First-principles data

[PBEsol] Ni₅FeMn₄ [C2/m], (100) surface, 11.5 Å thick: net moment = 2.12 μB per atom
[PBEsol] SnGaMn [I4/mmm], (001) surface, 12.2 Å thick: net moment = 0.75 μB per atom
[PBEsol] ordered Hf₀.₅Ti₀.₅C, (100) film, ~10 Å slab cut parallel to {110} of the cubic parent structure, with Cr occupying the outermost Ti sites: net moment = 0.15 μB per atom
[PBEsol] CrMn2C [Cmcm], (110) surface, 10.1 Å film (remark: doubtful): net moment = 0.37 μB per atom
[r²SCAN] CrTi₅N₆ [C2/m], (010) surface, 8.9 Å thick (remark: not the ground state): net moment = 0.15 μB per atom
[r²SCAN] Sc4FeCo3 [I4/mmm], (100) surface, 8.7 Å film (remark: doubtful): net moment = 0.37 μB per atom
[HSE06+D3(BJ)] SnVS₄ [P2/c], sheet, 1-layer-thick film: net moment = 0.17 μB per atom
[r²SCAN] Zn₄FeSc₅ [P4/mmm], (110) surface, 9.1 Å thick: net moment = 0.04 μB per atom
[rMS-RPBEl] Co₃MoGe₄ [R3]: net moment = 0.29 μB per atom
[rMS-RPBEl] Co₂CaB₂N [I4/mmm]: net moment = 0.14 μB per atom
[PBEsol] Fe2Ir3 [R-3m], (10-11) surface, 6.9 Å film: net moment = 1.04 μB per atom
[PBEsol+SOC] VZr₃S₈ [R3̄m], sheet, 1-layer-thick film: net moment = 0.08 μB per atom